* gas-phase dissociative electron attachment e⁻ + CHF=CH → CHF + CH⁻, parent molecule: 2-fluorovinyl radical: PBE0-D3(BJ)//ωB97X-D3(BJ) (remark: not checked against measurements) 0 K thermochemical threshold energy 5.38 eV
* α-quartz SiO2 (space group P3221), interstitial Pt, net spin 1 μB at charge +1 and 0 μB at charge 0: HSE06 hybrid DFT configuration-coordinate difference ΔQ between the q = +1 and q = 0 equilibrium geometries 8.45 amu^½ Å, largest shift in atomic position between the relaxed +1 and 0 charge states 0.41 Å